Simulation summary

## Nb3 S6 W1 (space group R3, rhombohedral)
WC results
density of states within about 0.2 eV of the Fermi energy: 0.574 states/eV per atom